DFT results

* Au5ZnSb (P4/mmm, No. 123): r2SCAN ratio of absorption cross-section to particle volume for a small sphere suspended in water at wavelengths of 400 to 700 nm 20 μm²/μm³, ratio of absorption cross-section to particle volume for a small sphere suspended in water at wavelengths of 700 to 1350 nm 2.0 μm²/μm³
* SrSn2Ge2 (P-3m1, No. 164): r2SCAN ratio of absorption cross-section to particle volume for a small sphere suspended in water at wavelengths of 400 to 700 nm 9.9 μm²/μm³, ratio of absorption cross-section to particle volume for a small sphere suspended in water at wavelengths of 700 to 1350 nm 2.9 μm²/μm³
* ScNi2Sb2 (P4/nmm, No. 129): r2SCAN ratio of absorption cross-section to particle volume for a small sphere suspended in water at wavelengths of 400 to 700 nm 17 μm²/μm³, ratio of absorption cross-section to particle volume for a small sphere suspended in water at wavelengths of 700 to 1350 nm 5.1 μm²/μm³
* CaLa3Pt3 (R-3, No. 148): r2SCAN ratio of absorption cross-section to particle volume for a small sphere suspended in water at wavelengths of 400 to 700 nm 21 μm²/μm³, ratio of absorption cross-section to particle volume for a small sphere suspended in water at wavelengths of 700 to 1350 nm 8.0 μm²/μm³
* CdPd2PtO6 (Cmmm): r2SCAN ratio of absorption cross-section to particle volume for a small sphere suspended in water at wavelengths of 400 to 700 nm 17 μm²/μm³, ratio of absorption cross-section to particle volume for a small sphere suspended in water at wavelengths of 700 to 1350 nm 3.6 μm²/μm³
* NbNi15Ge4 (P4/mmm, No. 123): r2SCAN ratio of absorption cross-section to particle volume for a small sphere suspended in water at wavelengths of 400 to 700 nm 14 μm²/μm³, ratio of absorption cross-section to particle volume for a small sphere suspended in water at wavelengths of 700 to 1350 nm 2.4 μm²/μm³
* MoRu7 (P-6m2, No. 187): r2SCAN ratio of absorption cross-section to particle volume for a small sphere suspended in water at wavelengths of 400 to 700 nm 5.9 μm²/μm³, ratio of absorption cross-section to particle volume for a small sphere suspended in water at wavelengths of 700 to 1350 nm 2.7 μm²/μm³
* LaZn2Sn2 (I4/mmm, No. 139): r2SCAN ratio of absorption cross-section to particle volume for a small sphere suspended in water at wavelengths of 400 to 700 nm 13 μm²/μm³, ratio of absorption cross-section to particle volume for a small sphere suspended in water at wavelengths of 700 to 1350 nm 3.3 μm²/μm³
* Sc6Pd5In (Immm, No. 71): r2SCAN ratio of absorption cross-section to particle volume for a small sphere suspended in water at wavelengths of 400 to 700 nm 27 μm²/μm³, ratio of absorption cross-section to particle volume for a small sphere suspended in water at wavelengths of 700 to 1350 nm 8.2 μm²/μm³
* BaAg3 (Pnma): r2SCAN ratio of absorption cross-section to particle volume for a small sphere suspended in water at wavelengths of 400 to 700 nm 32 μm²/μm³, ratio of absorption cross-section to particle volume for a small sphere suspended in water at wavelengths of 700 to 1350 nm 7.1 μm²/μm³
* Hf2PdZn (P4/mmm, No. 123): r2SCAN ratio of absorption cross-section to particle volume for a small sphere suspended in water at wavelengths of 400 to 700 nm 19 μm²/μm³, ratio of absorption cross-section to particle volume for a small sphere suspended in water at wavelengths of 700 to 1350 nm 5.2 μm²/μm³
* Ca4YIn5 (P4/mmm, No. 123): r2SCAN ratio of absorption cross-section to particle volume for a small sphere suspended in water at wavelengths of 400 to 700 nm 19 μm²/μm³, ratio of absorption cross-section to particle volume for a small sphere suspended in water at wavelengths of 700 to 1350 nm 6.7 μm²/μm³
* RhIrGa2 (Fm-3m, No. 225): r2SCAN ratio of absorption cross-section to particle volume for a small sphere suspended in water at wavelengths of 400 to 700 nm 15 μm²/μm³, ratio of absorption cross-section to particle volume for a small sphere suspended in water at wavelengths of 700 to 1350 nm 7.0 μm²/μm³
* CuSn4 (I4/mmm, No. 139): r2SCAN ratio of absorption cross-section to particle volume for a small sphere suspended in water at wavelengths of 400 to 700 nm 7.4 μm²/μm³, ratio of absorption cross-section to particle volume for a small sphere suspended in water at wavelengths of 700 to 1350 nm 1.4 μm²/μm³
* Ca3Ir7B2 (R-3m, No. 166): r2SCAN ratio of absorption cross-section to particle volume for a small sphere suspended in water at wavelengths of 400 to 700 nm 16 μm²/μm³, ratio of absorption cross-section to particle volume for a small sphere suspended in water at wavelengths of 700 to 1350 nm 2.6 μm²/μm³
* Zr7Ir2Te2 (Imm2): r2SCAN ratio of absorption cross-section to particle volume for a small sphere suspended in water at wavelengths of 400 to 700 nm 15 μm²/μm³, ratio of absorption cross-section to particle volume for a small sphere suspended in water at wavelengths of 700 to 1350 nm 5.2 μm²/μm³
* Rb5CeO4 (Cmmm, No. 65): r2SCAN+rVV10 ratio of absorption cross-section to particle volume for a small sphere suspended in water at wavelengths of 400 to 700 nm 3.2 μm²/μm³, ratio of absorption cross-section to particle volume for a small sphere suspended in water at wavelengths of 700 to 1350 nm 11 μm²/μm³
* AuGeS (Pca21): r2SCAN ratio of absorption cross-section to particle volume for a small sphere suspended in water at wavelengths of 400 to 700 nm 14 μm²/μm³, ratio of absorption cross-section to particle volume for a small sphere suspended in water at wavelengths of 700 to 1350 nm 5.2 μm²/μm³
* Sc3IrGa5 (P-62m, No. 189): r2SCAN ratio of absorption cross-section to particle volume for a small sphere suspended in water at wavelengths of 400 to 700 nm 11 μm²/μm³, ratio of absorption cross-section to particle volume for a small sphere suspended in water at wavelengths of 700 to 1350 nm 5.6 μm²/μm³
* ScZrAl (P4/nmm, No. 129): r2SCAN ratio of absorption cross-section to particle volume for a small sphere suspended in water at wavelengths of 400 to 700 nm 17 μm²/μm³, ratio of absorption cross-section to particle volume for a small sphere suspended in water at wavelengths of 700 to 1350 nm 5.5 μm²/μm³
* LaIr2Sn2 (P21/m, No. 11): r2SCAN ratio of absorption cross-section to particle volume for a small sphere suspended in water at wavelengths of 400 to 700 nm 19 μm²/μm³, ratio of absorption cross-section to particle volume for a small sphere suspended in water at wavelengths of 700 to 1350 nm 5.6 μm²/μm³
* Ba2ZnGe3 (Fmmm): r2SCAN ratio of absorption cross-section to particle volume for a small sphere suspended in water at wavelengths of 400 to 700 nm 14 μm²/μm³, ratio of absorption cross-section to particle volume for a small sphere suspended in water at wavelengths of 700 to 1350 nm 8.1 μm²/μm³
* InSn3 (P21/m, No. 11): r2SCAN ratio of absorption cross-section to particle volume for a small sphere suspended in water at wavelengths of 400 to 700 nm 6.1 μm²/μm³, ratio of absorption cross-section to particle volume for a small sphere suspended in water at wavelengths of 700 to 1350 nm 1.8 μm²/μm³
* LaYPt4Ge4 (P4mm, No. 99): r2SCAN ratio of absorption cross-section to particle volume for a small sphere suspended in water at wavelengths of 400 to 700 nm 21 μm²/μm³, ratio of absorption cross-section to particle volume for a small sphere suspended in water at wavelengths of 700 to 1350 nm 6.6 μm²/μm³